First-principles data

Formula; Symmetry; Method; Result; experiment
ZrBeB; P-6m2; r2SCAN meta-GGA; "shear modulus 161.2 GPa; Young's modulus 371 GPa"; -
VMo3; Fm-3m; r2SCAN meta-GGA; computed band gap Eg 0.0 eV; -
cubic Al6Sr4O12S; #217; r2SCAN meta-GGA; "volumetric mass density 3.07 g/cm³; decomposition energy ΔEd (compound minus competing phases) 9 meV atom⁻¹; crystal binding energy relative to isolated atoms 6.10 eV atom⁻¹"; -
beta-PbO2; P42/mnm; r2SCAN meta-GGA; "volumetric mass density 9.39 g/cm³; decomposition energy ΔEd (compound minus competing phases) -45 meV atom⁻¹; crystal binding energy relative to isolated atoms 3.80 eV atom⁻¹; D(EF) 0.04 per eV per atom"; density 9.4 g/cm³ (plattnerite (tetragonal)), cohesive energy 970.7 kJ/mol (298.15 K, atomisation enthalpy at 298 K)